Calculated properties

| formula | space group | case | functional | remark | result | experiment |
|---|---|---|---|---|---|---|
| cubic MoTi2Zn | No. 225 | - | DFT-LDA | - | atomic volume 14.7 Å³/atom | - |
| orthorhombic B4Mo3 | No. 71 | - | GGA-PBEsol | - | lowest Γ-point phonon frequency excluding acoustic modes (imaginary reported as negative) 104.4 cm⁻¹ | - |
| triclinic CdMg2S2Se4Zn3 | No. 1 | -4.5% equibiaxial strain in (100) | r²SCAN | - | lowest Γ-point phonon frequency excluding acoustic modes (imaginary reported as negative) 47.50 cm⁻¹ | - |
| chalcopyrite cadmium silicon diphosphide | - | +1.5% uniaxial strain parallel to [100] | N12 | - | lowest Γ-point phonon frequency excluding acoustic modes (imaginary reported as negative) 70.95 cm⁻¹ | - |
| orthorhombic Br2CaO4 | No. 68 | lattice parameters set to SrO4Br2 values | r²SCAN+D3(BJ) | - | lowest Γ-point phonon frequency excluding acoustic modes (imaginary reported as negative) 72.62 cm⁻¹ | - |
| monoclinic hafnium zirconate | No. 11 | - | HSE | doubtful: it includes the strain energy of another functional's geometry | E_f -3.68 eV per atom | - |
| HfZrTa2Ge2 | I4mm | +0.5% uniaxial strain along [110] | MACE-MPA-0 (machine-learned potential) | - | elastic strain energy 0.431 meV atom⁻¹; uniaxial tensile stress (negative in compression) 1.471 GPa | - |
| tetragonal hafnium(IV) oxide | No. 137 | - | r²SCAN | - | calculated energy gap 5.27 eV | HfO2 (phase not stated): band gap 5.8 eV |